Calculated properties

Within DFT (r2SCAN), an O atom (bonded to 1 In, 1 Ga and 1 Zn; to 1 In, 1 Ga and 2 Zn without the defect; 3.28 Å from the defect) at an O vacancy (charge +2; the missing O was bonded to 1 In, 1 Ga and 2 Zn; nearest metals Ga at 2.0 Å, Zn at 2.1 Å, Zn at 2.2 Å, In at 2.4 Å and Ga at 3.5 Å) in amorphous InGaZnO4 (remark: such values missed their lab check; a learned potential made the glass) is found to have a ¹⁷O NMR quadrupolar coupling parameter C_Q of 4.20 MHz and a ηQ of 0.88.